{"formula": "trigonal Ba3Mn2WO9", "sg": "P-3m1", "case": "neutral V_O defect (next to 1 Mn and 1 W), relative to the pure elements, supercell of 30 atoms", "xc": "r2SCAN+rVV10", "remark": "doubtful: it includes the strain energy of another functional's geometry", "formation energy [eV]": 5.14}
{"formula": "monoclinic Ni5O8", "sg": "C2/m", "case": "(100) face, 4.5 Å slab", "xc": "PBEsol+SOC", "remark": "not the ground state", "largest spin moment on one atom [μB]": 1.291, "largest orbital moment on one atom, in size [μB]": 0.110}
{"formula": "monoclinic YCuSe2", "sg": "P21/c", "case": "neutral Li_i defect, calculated in a cell of 32 atoms", "xc": "hybrid DFT (HSE06)", "theoretical widest gap near the Fermi level [eV]": 1.615, "theoretical gap between filled and empty levels [eV]": 0.000}
{"formula": "CoPt4", "sg": "R-3m", "case": "(10-11) surface, 4.7 Å film", "xc": "DFT-PBEsol", "mean distance to the nearest neighbour [Å]": 2.516, "distance between the film's outermost nuclei [Å]": 3.339, "shortest distance between two atoms [Å]": 2.458}
{"formula": "SrAuBi", "sg": "P-6m2", "case": "(11-20) surface, 9.5 Å film", "xc": "r2SCAN+D3(BJ)-ATM", "density of states within about 0.2 eV of the Fermi level [states/eV per atom]": 0.292}
{"formula": "KScIn2Br6", "sg": "R3", "case": "Cd substituting for In (site 2 of 2), 1 in 6", "xc": "LAK", "net spin moment of the cell [μB]": 1, "largest spin moment on one atom [μB]": 0.330}
{"formula": "Hf2Pt2GaBi", "sg": "I-42d", "case": "(110) surface, 4.5 Å film", "xc": "DFT (LDA)", "work function [eV]": 4.32}
{"formula": "IrCoCu2Al6", "sg": "P3m1", "case": "neutral Cu-on-Co antisite, 40-atom cell", "xc": "DFT (r2SCAN)", "mean outward shift of the defect site's first shell of neighbours [Å]": 0.053, "largest shift of a host atom [Å]": 0.114}